Computed values

Formula  Symmetry  Theory  Result
UNbB4  P6/mmm  r²SCAN  electrons per atom (filled shells, U 6d) 2.6; band centre from the Fermi level (filled shells, U 6d) -4.07 eV; electrons per atom (filled shells, U 5f) 2.9; band centre from the Fermi level (filled shells, U 5f) -1.18 eV; electrons per atom (filled shells, Nb 4d) 4.0; band centre from the Fermi level (filled shells, Nb 4d) -4.09 eV
K2InNpO6  Fm-3m  r²SCAN  electrons per atom (filled shells, K 3p) 6.0; band centre from the valence band top (filled shells, K 3p) -11.42 eV; electrons per atom (filled shells, In 5s) 0.6; band centre from the valence band top (filled shells, In 5s) -5.31 eV; electrons per atom (filled shells, In 5p) 0.7; band centre from the valence band top (filled shells, In 5p) -3.27 eV
NbVO4  P2/c  r2SCAN+U  electrons per atom (filled shells, Nb 4d) 2.5; band centre from the valence band top (filled shells, Nb 4d) -5.34 eV; electrons per atom (filled shells, V 3d) 3.1; band centre from the valence band top (filled shells, V 3d) -2.19 eV; electrons per atom (filled shells, O 2p) 4.9; band centre from the valence band top (filled shells, O 2p) -4.10 eV
Sc6As3PS2  C2/m  r²SCAN  electrons per atom (filled shells, Sc 3d) 1.8; band centre from the Fermi level (filled shells, Sc 3d) -3.33 eV; electrons per atom (filled shells, As 4s) 1.6; band centre from the Fermi level (filled shells, As 4s) -11.43 eV; electrons per atom (filled shells, As 4p) 4.1; band centre from the Fermi level (filled shells, As 4p) -3.26 eV
Fe2MoSi  P4/mmm  r²SCAN  electrons per atom (filled shells, Fe 3d) 6.8; band centre from the Fermi level (filled shells, Fe 3d) -2.69 eV; electrons per atom (filled shells, Mo 4d) 5.4; band centre from the Fermi level (filled shells, Mo 4d) -2.75 eV; electrons per atom (filled shells, Si 3p) 3.0; band centre from the Fermi level (filled shells, Si 3p) -4.82 eV
WO(Se2O5)(SeO3)  Cc  r2SCAN+rVV10  electrons per atom (filled shells, W 5d) 3.1; band centre from the valence band top (filled shells, W 5d) -4.58 eV; electrons per atom (filled shells, Se 4p) 2.1; band centre from the valence band top (filled shells, Se 4p) -4.85 eV; electrons per atom (filled shells, O 2p) 4.7; band centre from the valence band top (filled shells, O 2p) -2.79 eV
C11H11N3O2  Cc  r2SCAN+rVV10  electrons per atom (filled shells, N 2p) 3.3; band centre from the valence band top (filled shells, N 2p) -4.54 eV
Rb2Mn(SeO4)2·6H2O  P21/c  r2SCAN+U  electrons per atom (filled shells, Rb 4p) 6.0; band centre from the valence band top (filled shells, Rb 4p) -9.72 eV; electrons per atom (filled shells, Mn 3d) 5.2; band centre from the valence band top (filled shells, Mn 3d) -1.92 eV; electrons per atom (filled shells, H 1s) 0.4; band centre from the valence band top (filled shells, H 1s) -8.15 eV
Tl3Cr2NpSe6  C2/m  r2SCAN+rVV10  electrons per atom (filled shells, Np 5f) 4.2; band centre from the Fermi level (filled shells, Np 5f) -0.80 eV; electrons per atom (filled shells, Se 4p) 4.5; band centre from the Fermi level (filled shells, Se 4p) -3.16 eV
Ba3Zr2VO9  C2/m  r2SCAN+U  electrons per atom (filled shells, Ba 5p) 5.9; band centre from the valence band top (filled shells, Ba 5p) -11.55 eV; electrons per atom (filled shells, Zr 4d) 1.9; band centre from the valence band top (filled shells, Zr 4d) -3.96 eV; electrons per atom (filled shells, V 3d) 2.9; band centre from the valence band top (filled shells, V 3d) -3.33 eV
Sc3RhAl3Si2  P-62m  r²SCAN  electrons per atom (filled shells, Si 3p) 3.2; band centre from the Fermi level (filled shells, Si 3p) -3.39 eV
Y2PtAs2  P63mc  r²SCAN  electrons per atom (filled shells, Y 4d) 1.9; band centre from the Fermi level (filled shells, Y 4d) -3.18 eV; electrons per atom (filled shells, Pt 5d) 8.9; band centre from the Fermi level (filled shells, Pt 5d) -3.79 eV; electrons per atom (filled shells, As 4s) 1.5; band centre from the Fermi level (filled shells, As 4s) -11.42 eV
Sr2AuGa  P21/m  r²SCAN  electrons per atom (filled shells, Au 5d) 9.8; band centre from the Fermi level (filled shells, Au 5d) -4.77 eV; electrons per atom (filled shells, Ga 4s) 1.6; band centre from the Fermi level (filled shells, Ga 4s) -5.93 eV; electrons per atom (filled shells, Ga 4p) 3.2; band centre from the Fermi level (filled shells, Ga 4p) -1.43 eV
ordered Sr1.5Ca1.5Au2  Amm2  r²SCAN  electrons per atom (filled shells, Au 5d) 9.9; band centre from the Fermi level (filled shells, Au 5d) -4.73 eV
C32H28N4NiO8  P-1  r2SCAN+rVV10  electrons per atom (filled shells, C 2p) 2.7; band centre from the valence band top (filled shells, C 2p) -5.60 eV; electrons per atom (filled shells, O 2p) 4.8; band centre from the valence band top (filled shells, O 2p) -4.11 eV
PtRhO4  P2/m  r²SCAN  electrons per atom (filled shells, Pt 5d) 7.5; band centre from the Fermi level (filled shells, Pt 5d) -4.73 eV; electrons per atom (filled shells, Rh 4d) 7.0; band centre from the Fermi level (filled shells, Rh 4d) -3.50 eV; electrons per atom (filled shells, O 2p) 4.8; band centre from the Fermi level (filled shells, O 2p) -4.72 eV